## Cu2NiCr3Se8 (space group R-3m)
r2SCAN results
volume: 19.6 Å³/atom